Simulation summary

Formula; Space group; Method; Result
Ga2Hf2Y; P4/mbm; r2SCAN meta-GGA; g(E_F) 0.74 per eV per atom
CrSbO5; C2/c; HSE06 hybrid DFT; calculated band gap 2.4 eV
RbCsTe5; Cm; r²SCAN+rVV10; formation energy from the elements -0.7 eV/atom
PdRhBa2; P2_1/m; r2SCAN meta-GGA; "Ba 5d partial density of states at the Fermi level per eV per Ba atom 0.43; Rh 4d partial density of states at the Fermi level per eV per Rh atom 0.69; Pd 4d partial density of states at the Fermi level per eV per Pd atom 0.29"
Ba2Au5Bi3; Ibam; r²SCAN+rVV10; "occupation n_6p per Bi atom 3.8; occupied Bi 6p band center relative to the Fermi level -3.09 eV"
CaGd4O7; P-1; r2SCAN meta-GGA; volume magnetization μ_0M 0.23 T
AlRh4Mg2Si; P4/mmm; r2SCAN meta-GGA; "unscreened free-carrier plasma energy ħω_p 4.83 eV; minimum Drude plasma frequency over polarization directions 4.67 eV; lowest bulk plasmon energy 19.05 eV; plasmonic FOM (−Re ε/Im ε) at 633 nm 0.05; solar absorptance of an opaque sample 45 %; T_vis of a 10 nm film 27 %"
Zr2HfCa3N6; C2/m; r2SCAN meta-GGA; volume per atom 13 Å³ per atom